Computed values

Compound & Case & Method & Remark & Activation barrier (from the adsorbed state) [eV] & Transition-state energy (relative to the separated reactants) [eV] & Reverse barrier (from the adsorbed products) [eV] & Overall barrier (largest rise from any state to a later one, desorption included) [eV] \\
\hline
α-cristobalite SiO$_2$(101) with a single-silanol density of 4.9 nm⁻² & reaction O-H* + In(acac)3 → O-In(acac)2* + Hacac (first ligand exchange), cell area 1.63 nm² & r2SCAN+rVV10 & this method missed its lab check on barriers; a higher saddle may lie on the way & 0.32 & -1.23 & 0.28 & 1.06 \\